First-principles data

When a Sb substitutional on Ga (Sb_Ga) in gallium phosphide is calculated with HSE06 hybrid DFT (remark: a charge may not be stable), the acceptor ionization energy (0/-) is 2.20 eV and the E_CBM - E(0/-) is 0.06 eV.
When interstitial hydrogen in amorphous indium zinc oxide (In:Zn = 1:3) (153-atom sample no. 2, Fermi level at the conduction band minimum, against ½H2) is calculated with HISS (remark: a learned potential made the glass; the activation energy is too high, to judge by measurements), the sum of the lowest formation energy and the long-range migration barrier, charge +1 is 0.41 eV.
When the gas-phase dissociation SiH(OMe) → Si(OMe) + H is calculated with ωB97M-V//ωB97X-D3(BJ) (remark: not checked against measurements), the D_0 is 3.22 eV.
We ran RPBE on rescaled r2SCAN geometries on C bound to the Co vacancy in cubic cobalt monosilicide (P213, no. 198) (remark: not checked against measurements) and found that its log10 of the vacancy concentration per host atom required to trap 50% of the C at 100 °C is -9.0, its log10 of the vacancy concentration per host atom required to trap 50% of the C at 400 °C is -5.2 and its log10 of the vacancy concentration per host atom required to trap 50% of the C at 800 °C is -3.5.
When the reaction O-H* + MoO2(acac)2 → O-MoO2(acac)* + Hacac (MoO2(acac)2 = bis(acetylacetonato)dioxomolybdenum) on a-TiO2 (4.1 OH/nm²) (1.46 nm² cell) is calculated with ωB97M-V//r2SCAN+rVV10 (remark: r2SCAN+rVV10 missed its lab check on barriers; a lower path may exist; a lower, reacted state exists; one patch of a glass that a learned potential made; the saddle may be that of another motion), the barrier height measured from the adsorbed state is 0.88 eV.
When aqueous-phase scission of the silicon–tin bond in SiH2(OH)-SnH3 (a molecular model for SiGeSn) by HF (3 further explicit waters, etchant at 1 mol/L, associative path) is calculated with ωB97M-V/C-PCM//B3LYP-D4 (remark: this method missed its lab check; in ωB97M-V/SMD it lies below a neighboring minimum, so is no barrier from that side), the free energy of TS1 with respect to the isolated reactants at 25 °C (Si–F formation with 2 H transfers) is 62.2 kJ/mol and the relative Gibbs energy of TS2 (2 H transfers, 25 °C, separated reactants = 0) is 60.6 kJ/mol.
We ran PBEsol ΔSCF on r2SCAN+rVV10 geometries on a C atom (bonded to O, and to Hf of the surface) of intact adsorbed CO on hydroxylated monoclinic HfO2(-111), with 2.3 terminal OH and 2.3 bridging OH per nm² (coverage 0.76 per nm²) (remark: its lab check passed, but had no case like this; less sure, as electrons probably drifted into a level that the hole pulls down) and found that its C 1s binding energy (referenced to the vacuum level of the adsorbate-free surface, calibrated to one measured line) is 293.38 eV.
We ran harmonic transition-state theory on r2SCAN+rVV10//rev-vdW-DF2 on surface decomposition of CHOH* to HCO* + H* on the Al termination of Al3Ti(110) (remark: the same calculation in rev-vdW-DF2 missed its lab check on barriers) and found that its base-10 logarithm of the forward reaction rate constant in s⁻¹ at 200 °C is 7.4, its base-10 logarithm of the forward reaction rate constant in s⁻¹ at 300 °C is 8.3, its base-10 logarithm of the forward reaction rate constant in s⁻¹ at 400 °C is 8.9 and its base-10 logarithm of the per-site reverse rate constant in s⁻¹ at 300 °C and unit coverages is 2.2.
When orthorhombic nickel monosilicide (Pnma, no. 62) (MnP-type structure, axes b < a < c, in biaxial tension in (010), equal strains in the plane, free along its normal) is calculated with RPBE (remark: not well converged with the k-mesh, so an early peak may not be real), the average biaxial true stress at 4% equibiaxial strain is 2.50 GPa and the average biaxial true stress at 6% equibiaxial strain is 4.25 GPa.
When a Zn atom (with a share of the trapped electrons; neighbours O at 1.96, 2.05 and 2.18 Å; nearest metal Zn at 2.57 Å; 1.5 Å from the defect) at an O vacancy (charge 0; the missing O was bonded to 1 In and 3 Zn; nearest metals Zn at 1.5 Å, Zn at 1.7 Å, In at 1.9 Å, Zn at 2.5 Å and Zn at 3.6 Å) in amorphous In-Ga-Zn oxide (In:Ga:Zn = 1:1:4) is calculated with r2SCAN meta-GGA (remark: such values missed their lab check; a learned potential made the glass), the QCC C_Q for Zn-67 is 28.5 MHz and the asymmetry parameter η of the electric field gradient tensor is 0.55.
When rock-salt TiC (Fm-3m) is calculated with LAK (remark: not checked against measurements), the G/A (ballistic) across (001) is 0.306 ×10¹⁵ S/m², the G/A (ballistic) across (110) is 0.323 ×10¹⁵ S/m², the G/A (ballistic) across (111) is 0.337 ×10¹⁵ S/m² and the ballistic conductance per area, mean over all planes is 0.326 ×10¹⁵ S/m².
When β-Ga2O3 (C2/m) containing Si_Ga defects at 9.5×10²⁰ cm⁻³ (2.5% of all Ga sites) (periodic array of neutral dopants, site beside 4 O, at the undoped r2SCAN lattice, no spin-orbit coupling) is calculated with HSE06 on r2SCAN geometries (remark: not checked against measurements), the doping-induced valence band edge shift (aligned at the host cores) is -0.027 eV, the Bloch character retained by the valence band edge is 95 %, the proportion of the VBM wavefunction residing on Si is 0.0 %, the change in CBM energy due to doping, with the host atom cores as reference is -0.133 eV, the remaining spectral weight at the bottom of the conduction band is 99 % and the atom-projected weight of Si at the conduction band edge EC is 0.6 %.
We ran ωB97M-V//ωB97X-D3(BJ) on the gas-phase dissociation AlCl(OtBu)⁻ → Al(OtBu) + Cl⁻ (remark: not checked against measurements) and found that its D(0 K) is 1.30 eV.
When the loss of H⁺ from C10H16N2O8 to give C10H15N2O8⁻ in water (ligand, in any protonation state: ethylenediaminetetraacetate) is calculated with ωB97M-V/SMD//B3LYP-D4 with no outer waters and a literature proton hydration energy (remark: this method missed its lab check; the method's mean absolute error on like measurements is 3.0 log units), the pKa value at 25 °C is 1.6 and the standard reaction Gibbs energy at 25 °C is 9.2 kJ/mol.
When oxygen vacancy in amorphous indium–gallium oxide (In:Ga atomic ratio 1:5) (mean over 3 sites with 4 Ga around the O site) is calculated with HSE06 hybrid DFT (remark: a learned potential made the glass; probably too shallow; leaves out levels buried in the valence band), the Ed − EC (filled KS defect level), q = 0 is -1.76 eV.
We ran r2SCAN on HSE06 geometries on a defect pair of an As substitutional on Si and interstitial H (As_Si–H_i) in low quartz (silica) (charge -1, spin 1/2, about C1 symmetry, nucleus: O with 1 Si at 1.60 Å and 1 As at 1.87 Å, 1.87 Å from the atom with the most spin) (remark: this charge is never the stable one; in a test radical the isotropic part was over 25% off the all-electron value) and found that its isotropic ¹⁷O HFCC is -7.68 MHz and its electron–nuclear dipolar coupling constant T for ¹⁷O (A∥ = A_iso + 2T) is -5.96 MHz.
We ran scalar-relativistic r2SCAN on an isolated pair of neutral Ca and Pb atoms (lowest electronic state found, classical scattering by the repulsive part of the potential, Ca striking Pb at rest, by laboratory energy) (remark: not checked against measurements) and found that its nuclear stopping power per unit atomic number density at 119 eV is 163 eV Å², its nuclear stopping power per unit atomic number density at 358 eV is 295 eV Å², its nuclear stopping power per unit atomic number density at 1193 eV is 524 eV Å² and its nuclear stopping power per unit atomic number density at 3580 eV is 817 eV Å².
When β-LiSn (I41/amd) (r2SCAN structure) is calculated with HSE06 + Boltzmann transport with a constant mean free path (remark: not checked against measurements), the transverse orbital magnetoresistance Δρ/ρ at Bλ = 100 T nm (averaged over three axes) is 4.2 %, the transverse orbital magnetoresistance Δρ/ρ at Bλ = 1000 T nm (averaged over three axes) is 92 %, the orbital contribution to the longitudinal magnetoresistance at Bλ = 100 T nm, averaged over x, y and z is 2.4 % and the orbital contribution to the longitudinal magnetoresistance at Bλ = 1000 T nm, averaged over x, y and z is 33 %.
We ran harmonic transition-state theory on rev-vdW-DF2 on the elementary step RhCl(PF3)2* → Rh(PF3)2* + Cl* on NH-covered Rh(111) with 5.7 preadsorbed NH per nm² (1.57 nm² cell) (remark: this method missed its lab check on clean surfaces' barriers; may be too fast, as any rise to the separated fragments isn't counted) and found that its base-10 logarithm of the forward reaction rate constant in s⁻¹ at 200 °C is 8.4, its base-10 logarithm of the forward reaction rate constant in s⁻¹ at 300 °C is 9.2, its base-10 logarithm of the forward reaction rate constant in s⁻¹ at 400 °C is 9.7 and its common logarithm of the reaction probability per surface collision from the gas phase at 300 °C, layer blocking not included is 0.0.
When an isolated B⁰–Al⁰ atom pair (lowest electronic state found, relative to the separate atoms) is calculated with scalar-relativistic MP2 (remark: not checked against measurements), the two-body interaction energy at 0.3 Å separation is 747.4 eV, the two-body interaction energy at 0.35 Å separation is 532.9 eV, the two-body interaction energy at 0.4 Å separation is 384.9 eV, the two-body interaction energy at 0.45 Å separation is 281.9 eV, the two-body interaction energy at 0.5 Å separation is 209.6 eV and the two-body interaction energy at 0.6 Å separation is 121.8 eV.
We ran rev-vdW-DF2 on adsorbed ScBr on Al3Sc(111) (mixed Al/Sc termination, N precoverage 12.1 nm⁻²) (1.16 nm² cell) (remark: this method missed its lab check on clean surfaces; the surface itself rearranges; the layer rearranges into a higher form than its reference, and a lower one may exist; the layer has a lower arrangement that the search missed; may include a further rebuilding of the surface) and found that its ΔEf (vs. Sc(s), HBr(g), H2(g)) is -4.87 eV and its change in adsorbate binding energy from the clean surface (positive = weakened, negative = strengthened) is -2.51 eV.
When 3-atom Ir cluster on the Co(0001) surface (lowest heaped or upright form) is calculated with RPBE (remark: the heaped form may be barely stable, or a saddle), the min. d(Ir–Ir), intracluster is 2.37 angstrom, the shortest bond length to surface Co is 2.33 angstrom, the cluster net charge from Bader analysis is -0.78 e, the sum of the Hirshfeld spin moments of the cluster atoms is 0.7 μ_B and the adhesion energy of the cluster to the support, without cluster relaxation energy (positive = attractive) is 7.22 eV.
We ran RPBE//rev-vdW-DF2 on the reaction Ru(acac)* + H* → Ru* + Hacac* on Ru/Si-terminated CsCl-type RuSi(110) (Hacac: acetylacetone (enol), acac: acetylacetonate) (remark: only an estimate, as no saddle converged) and found that its transition-state energy relative to the separately adsorbed reactants is 2.08 eV.
When the gas-phase dissociative electron attachment e⁻ + WPhCl5 → WCl5 + Ph⁻ is calculated with PBE0-D3(BJ)//ωB97X-D3(BJ) (remark: not checked against measurements), the thermochemical onset at 0 K is 0.54 eV.
When interstitial P (P_i) in rhombohedral yttrium oxyfluoride (R-3m, no. 166) is calculated with r2SCAN with HSE06 band edges (remark: a lower state may be missing; an unsure finite-size correction; the host's gap may be too narrow), the E(3+/+) - E_VBM is 3.48 eV and the E_CBM - E(3+/+) is 3.16 eV.
When H migration by the interstitial mechanism in ZrSi2 (Cmcm) is calculated with RPBE on rescaled r2SCAN geometries (remark: not checked against measurements), the activation energy for migration in the (010) plane neglecting zero-point energy is 0.29 eV and the diffusion barrier in the (010) plane with r2SCAN zero-point correction is 0.24 eV.
When gaseous Cu(acac)(NH3) (name: (acetylacetonato)(ammine)copper) is calculated with r2SCAN-D4//ωB97X-D3(BJ) (remark: not checked against measurements; the double hybrid and the other functionals disagree), the IP_vert is 6.58 eV and the first adiabatic ionization energy is 6.22 eV.
We ran r2SCAN+rVV10 on the reaction N-H* + MoOF4 → N-MoOF3* + HF on AlN(0001), with NH2 on three in four of the top Al atoms and NH3 on the rest (1.00 nm² cell) (remark: not checked against measurements; other bonds change too; the polar slab has an unscreened field) and found that its E(adsorbed products) − E(separated reactants) is -1.39 eV, its overall energy change of reaction from isolated reactants to isolated products is -0.65 eV and its byproduct desorption energy, E_des is 0.74 eV.
We ran HSE06 on r2SCAN geometries on a Ga atom (bonded to 4 O; 3.76 Å from the defect) at an O vacancy holding one H (charge +1; as H on metal; the missing O was bonded to 2 In, 1 Ga and 1 Zn; nearest metals In at 1.8 Å, Zn at 2.2 Å, Ga at 2.2 Å, In at 2.5 Å and Zn at 3.4 Å) in amorphous InGaZnO_x (In/Ga/Zn molar ratio 1/3/6) (remark: such values missed their lab check; a learned potential made the glass; includes a lasting rearrangement of the glass) and found that its quadrupole interaction constant C_Q of the ⁷¹Ga nucleus is 19.3 MHz.
When PH3 adsorbed on Si0.5Ge0.5(100)-2×1 surface with one hydrogen atom bonded to each end of every dimer (1.22 nm² cell) is calculated with transition-state theory on HSE06-D3(BJ)//r2SCAN+rVV10 (remark: not checked against measurements; one random arrangement of the alloy), the common logarithm of k_des in s⁻¹ for the molecularly adsorbed species leaving intact at 150 °C is 11.5, the common logarithm of k_des in s⁻¹ for the molecularly adsorbed species leaving intact at 250 °C is 12.1, the common logarithm of k_des in s⁻¹ for the molecularly adsorbed species leaving intact at 350 °C is 12.4 and the common logarithm of k_des in s⁻¹ for the molecularly adsorbed species leaving intact at 450 °C is 12.6.
When an O atom (bonded to 3 In and 1 Zn; 3.72 Å from the defect) at an O vacancy (charge +2; the missing O was bonded to 2 In, 1 Ga and 1 Zn; nearest metals In at 2.0 Å, Zn at 2.3 Å, Ga at 2.3 Å, In at 2.7 Å and In at 3.4 Å) in amorphous InGaZnO_x (In/Ga/Zn molar ratio 4/2/3) is calculated with HSE06 on r2SCAN geometries (remark: such values missed their lab check; a learned potential made the glass; the structure isn't a minimum in HSE06; the sign means little, as η is near 1), the oxygen-17 quadrupolar coupling C_Q is 1.85 MHz.
When the gas-phase reaction CoCp(CO)2 + SiH(NH2)3 → CoH(CO)2 + Si(NH2)3(cyclo[CHCHCHCHCH]) (second reactant: a molecular model of a hydride on nitride; surface modeled: silicon nitride) is calculated with ωB97X-D3(BJ), the entropy of reaction at 298 K and 1 bar is 46.8 J/(mol K) and the ΔZPE of reaction is -16.3 kJ/mol.